Simulation summary

r²SCAN+rVV10 predicts that rhombohedral strontium nitride iodide (R-3m) (remark: or more) has a hole effective mass in the heaviest direction of 50 m_0.

r²SCAN+rVV10 predicts that tetragonal Pb4BaSe5 (I4/m) has a hole effective mass in the heaviest direction of 0.66 m_0, a splitting between the top two valence bands at the VBM of 0.42 eV, a minimum energy separation to the next conduction band for states near the CBM of 0.44 eV, a smallest energy separation to the next band among states near the valence band maximum of 0.17 eV and an average effective mass of the heavier carrier of 0.46 m_0.

DFT (r2SCAN) predicts that orthorhombic Sc2MgO4 (Pnma) has a hole effective mass in the heaviest direction of 4.86 m_0, a splitting between the top two valence bands at the VBM of 0.18 eV, a minimum energy separation to the next conduction band for states near the CBM of 0.00 eV, a smallest energy separation to the next band among states near the valence band maximum of 0.02 eV, an absolute CBM offset between spin channels of 0.00 eV and an energy separation between the VBM and the opposite-spin valence band edge of 0.00 eV.

r²SCAN+rVV10 gives orthorhombic CdBa2Te3 (Pnma) a hole effective mass in the heaviest direction of 2.16 m_0, a splitting between the top two valence bands at the VBM of 0.07 eV, a minimum energy separation to the next conduction band for states near the CBM of 0.00 eV, a smallest energy separation to the next band among states near the valence band maximum of 0.00 eV, an absolute CBM offset between spin channels of 0.00 eV and an energy separation between the VBM and the opposite-spin valence band edge of 0.00 eV.

DFT (r2SCAN) predicts that orthorhombic AlReSi (Cmcm) has a hole effective mass in the heaviest direction of 19.44 m_0, a DOS effective mass md* for holes of 0.76 m_0, a splitting between the top two valence bands at the VBM of 0.79 eV, a smallest energy separation to the next band among states near the valence band maximum of 0.71 eV, a contrast in directionality between electrons and holes of 30.6 and an average effective mass of the heavier carrier of 0.47 m_0.

DFT (r2SCAN) predicts that Sr3(BO3)2 (R-3c) has a hole effective mass in the heaviest direction of 14.44 m_0, a splitting between the top two valence bands at the VBM of 0.16 eV, a minimum energy separation to the next conduction band for states near the CBM of 1.06 eV, a smallest energy separation to the next band among states near the valence band maximum of 0.00 eV, an absolute CBM offset between spin channels of 0.00 eV and an energy separation between the VBM and the opposite-spin valence band edge of 0.00 eV.

r²SCAN+rVV10 predicts that Ca2PCl (R-3m) has a hole effective mass in the heaviest direction of 3.58 m_0, a splitting between the top two valence bands at the VBM of 0.00 eV, a minimum energy separation to the next conduction band for states near the CBM of 1.64 eV, a smallest energy separation to the next band among states near the valence band maximum of 0.00 eV and a limited density-of-states mass mde for electrons of 1.18 m_0.

DFT (r2SCAN) predicts that CdZnGe2O6 (C2/c) has a hole effective mass in the heaviest direction of 7.59 m_0, a splitting between the top two valence bands at the VBM of 0.15 eV, a minimum energy separation to the next conduction band for states near the CBM of 3.15 eV, a smallest energy separation to the next band among states near the valence band maximum of 0.00 eV, an absolute CBM offset between spin channels of 0.00 eV and an energy separation between the VBM and the opposite-spin valence band edge of 0.00 eV.

r²SCAN+rVV10 gives CsSnI2Cl (Pmc21) a hole effective mass in the heaviest direction of 0.27 m_0, a splitting between the top two valence bands at the VBM of 1.25 eV, a minimum energy separation to the next conduction band for states near the CBM of 0.37 eV, a smallest energy separation to the next band among states near the valence band maximum of 1.11 eV, an absolute CBM offset between spin channels of 0.00 eV and an energy separation between the VBM and the opposite-spin valence band edge of 0.00 eV.

DFT (r2SCAN) gives trigonal Mg2SrN2 (P-3m1) a hole effective mass in the heaviest direction of 1.35 m_0, a splitting between the top two valence bands at the VBM of 0.01 eV, a minimum energy separation to the next conduction band for states near the CBM of 2.13 eV, a smallest energy separation to the next band among states near the valence band maximum of 0.00 eV, an absolute CBM offset between spin channels of 0.00 eV and an energy separation between the VBM and the opposite-spin valence band edge of 0.00 eV.

DFT (PBE) gives monoclinic iron tetraphosphide (P21/c) a hole effective mass in the heaviest direction of 1.27 m_0, a DOS effective mass md* for holes of 1.57 m_0, a splitting between the top two valence bands at the VBM of 0.04 eV, a smallest energy separation to the next band among states near the valence band maximum of 0.00 eV and a conduction-band complexity factor of 2.7.

DFT (r2SCAN) gives NbSe2Br2 (C2/m) a hole effective mass in the heaviest direction of 5.03 m_0, a DOS effective mass md* for holes of 3.30 m_0, a splitting between the top two valence bands at the VBM of 1.10 eV and a smallest energy separation to the next band among states near the valence band maximum of 0.84 eV.

r²SCAN+rVV10 gives tetragonal AlGaCdTe4 (I-4) a hole effective mass in the heaviest direction of 0.63 m_0, a splitting between the top two valence bands at the VBM of 0.00 eV, a minimum energy separation to the next conduction band for states near the CBM of 0.89 eV, a smallest energy separation to the next band among states near the valence band maximum of 0.00 eV, an absolute CBM offset between spin channels of 0.00 eV and an energy separation between the VBM and the opposite-spin valence band edge of 0.00 eV.

r²SCAN+rVV10 predicts that orthorhombic Tl3OBr (Pmma) has a hole effective mass in the heaviest direction of 0.58 m_0, a splitting between the top two valence bands at the VBM of 1.28 eV, a minimum energy separation to the next conduction band for states near the CBM of 0.86 eV, a smallest energy separation to the next band among states near the valence band maximum of 1.06 eV, an absolute CBM offset between spin channels of 0.00 eV and an energy separation between the VBM and the opposite-spin valence band edge of 0.00 eV.

r²SCAN+rVV10 gives rhombohedral ordered Hg0.5Cd0.5O (R-3m) a hole effective mass in the heaviest direction of 1.45 m_0, a splitting between the top two valence bands at the VBM of 0.00 eV, a minimum energy separation to the next conduction band for states near the CBM of 4.06 eV, a smallest energy separation to the next band among states near the valence band maximum of 0.00 eV, an absolute CBM offset between spin channels of 0.00 eV and an energy separation between the VBM and the opposite-spin valence band edge of 0.00 eV.

DFT (r2SCAN) predicts that orthorhombic ordered Mg0.75Zn0.25O (Pmn21) has a hole effective mass in the heaviest direction of 6.99 m_0, a splitting between the top two valence bands at the VBM of 0.11 eV, a minimum energy separation to the next conduction band for states near the CBM of 3.67 eV and a smallest energy separation to the next band among states near the valence band maximum of 0.03 eV.

r²SCAN+rVV10 predicts that tetragonal ReMg4N5 (I4/m) has a hole effective mass in the heaviest direction of 0.65 m_0, a splitting between the top two valence bands at the VBM of 0.00 eV, a minimum energy separation to the next conduction band for states near the CBM of 1.10 eV, a smallest energy separation to the next band among states near the valence band maximum of 0.00 eV and a limited density-of-states mass mde for electrons of 0.76 m_0.

r²SCAN+rVV10 gives spinel cadmium indium selenide (Fd-3m) a hole effective mass in the heaviest direction of 1.07 m_0, a splitting between the top two valence bands at the VBM of 0.44 eV, a minimum energy separation to the next conduction band for states near the CBM of 0.77 eV, a smallest energy separation to the next band among states near the valence band maximum of 0.00 eV, an absolute CBM offset between spin channels of 0.00 eV and an energy separation between the VBM and the opposite-spin valence band edge of 0.00 eV.

r²SCAN+rVV10 predicts that rhombohedral In2P2S6 (R3) has a hole effective mass in the heaviest direction of 3.44 m_0, a splitting between the top two valence bands at the VBM of 1.22 eV, a minimum energy separation to the next conduction band for states near the CBM of 1.36 eV and a minimum same-k energy spacing between the topmost valence band and the next near the valence band maximum of 0.87 eV.

r²SCAN+rVV10 predicts that BaAu2GeSe4 (P-421c) has a hole effective mass in the heaviest direction of 2.59 m_0, a splitting between the top two valence bands at the VBM of 0.18 eV, a minimum energy separation to the next conduction band for states near the CBM of 0.82 eV, a smallest energy separation to the next band among states near the valence band maximum of 0.00 eV and a m*_max (electrons and holes, all directions) of 2.59 m_0.

DFT (r2SCAN) predicts that orthorhombic SnPtSe (Pca21) has a hole effective mass in the heaviest direction of 0.62 m_0, a splitting between the top two valence bands at the VBM of 0.73 eV, a minimum energy separation to the next conduction band for states near the CBM of 0.25 eV, a smallest energy separation to the next band among states near the valence band maximum of 0.25 eV and an average effective mass of the heavier carrier of 0.38 m_0.

DFT (r2SCAN) predicts that monoclinic KTe2O6 (C2/m) has a hole effective mass in the heaviest direction of 11.95 m_0, a splitting between the top two valence bands at the VBM of 0.15 eV, a minimum energy separation to the next conduction band for states near the CBM of 0.69 eV, a smallest energy separation to the next band among states near the valence band maximum of 0.01 eV, an absolute CBM offset between spin channels of 0.00 eV and an energy separation between the VBM and the opposite-spin valence band edge of 0.00 eV.

DFT (r2SCAN) gives orthorhombic diiron triselenide (Imm2) a hole effective mass in the heaviest direction of 1.218 m_0 and a splitting between the top two valence bands at the VBM of 0.49 eV.

DFT (r2SCAN) predicts that demicheleite-(Br) (bismuth thiobromide) has a hole effective mass in the heaviest direction of 2.41 m_0, a splitting between the top two valence bands at the VBM of 0.33 eV, a minimum energy separation to the next conduction band for states near the CBM of 0.00 eV, a smallest energy separation to the next band among states near the valence band maximum of 0.00 eV and an electron DOS effective mass m*de (limited, r2SCAN) of 1.37 m_0.